| Compound | Space group | Theory | Change of the gap with temperature near 300 K at a fixed lattice, with r2SCAN's phonons [meV/K] |
|---|---|---|---|
| cubic Lu2Y2C3 | I2_13, no. 199 | r2SCAN meta-GGA | -0.144 |
| antifluorite Be2C | - | r2SCAN meta-GGA | -0.101 |
| trigonal AgScS2 | P3m1, no. 156 | r2SCAN meta-GGA | -0.259 |
| orthorhombic CuReO4 | Cmcm, no. 63 | r2SCAN meta-GGA | -0.203 |
| chalcopyrite AgAlS2 | - | r2SCAN meta-GGA | -0.460 |
| LiAgCuMg4In2AlS10 | P1 | r2SCAN meta-GGA | -0.696 |